According to DFT (PBEsol), TaWSi2C4 (#156) has an elastic constant C33 of 474.4 GPa, an elastic constant C44 of 38.25 GPa, a Poisson's ratio (Hill average) of 0.342, a longitudinal speed of sound in a polycrystal of 6.333 km/s, a transverse speed of sound in a polycrystal of 3.102 km/s and an elastic Debye temperature of 456.3 K. At the DFT (r2SCAN) level, Cd6SSe2Te3 (#6) (remark: without LO-TO splitting) shows a highest zone-center phonon of 257 cm-1. According to r2SCAN-L, Fr3CsPt2H4 (#38) ((100)-plane biaxial strain: +3%, cell clamped out of plane) has an energy relative to the unstrained cell of 4.013 meV/atom and a mean in-plane stress, positive in tension of 0.899 GPa. At the DFT (PBEsol) level, Na2MgCdAs2 (P-4m2) shows a bulk modulus of 36 GPa.